Computed values

| Compound | Space group | System | measured | Theory | Remark | Result |
|---|---|---|---|---|---|---|
| In3AlGa2N6 | P31m | - | - | DFT-LDA | doubtful | mean electronic relative permittivity 7.214; long-wavelength refractive index (mean over directions) 2.686 |
| GaAlSbBi | R3m | (11-20) surface, 4.5 Å film | - | GGA-PBE | - | electron affinity 3.7 eV |
| SnGeSSe | Pmc21 | - | - | GGA-PBE | - | mean electron mass 0.31 electron masses |
| ferroelectric orthorhombic HfO2 | - | - | HfO2 (phase not stated): band gap = 5.65 eV (300 K) | GGA-PBE | - | calculated band gap 4.4 eV |